Calculated properties

[r²SCAN+rVV10] Rb2SnCl6 (rubidium tin chloride) (Fm-3m, #225): total magnetic moment per atom = 0.0 Bohr magnetons per atom
[r²SCAN+rVV10] Li2PdCl6 (Fddd): total magnetic moment per atom = 0.0 Bohr magnetons per atom
[r²SCAN] Pt6In2Sn2B (platinum indium tin boride) (R-3m, #166): total magnetic moment per atom = 0.0 Bohr magnetons per atom
[r²SCAN+rVV10] V-Re-Tc compound V2ReTc (Fm-3m, #225): total magnetic moment per atom = 0.0 Bohr magnetons per atom